r2SCAN ΔSCF on r2SCAN+rVV10 geometries run on adsorbate-free Co(0001), surface Co atom (bonded to 9 Co, and to Ru of the adsorbate; 0.1 Å below the adsorbate-free surface's top heavy atom) beside the adsorbed product of the step Ru(dmbd)(CO)3 → Ru(dmbd)(CO)2* + CO* (dmbd = 2,3-dimethylbutadiene), at a coverage of 1.19/nm² (remark: its lab check passed, but had no case like this; the product may have lower forms; about the mean of a spin-split line) finished: ΔBE(Co 2p3/2) vs. the substrate peak = 0.03 eV, initial-state component of the Co 2p3/2 binding energy shift with respect to the substrate line = 0.05 eV, Co 2p3/2 final-state shift vs. the substrate line = -0.02 eV
PBEsol ΔSCF on r2SCAN+rVV10 geometries run on bare CoSi2(111), ending in a Si-Co-Si trilayer, surface Co atom (bonded to 7 Si, and to C of the adsorbate; 0.5 Å below the adsorbate-free surface's top heavy atom) beside intact adsorbed CH2, coverage 0.91 per nm² (remark: its lab check passed, but had no case like this) finished: ΔBE(Co 2p3/2) vs. the substrate peak = -0.16 eV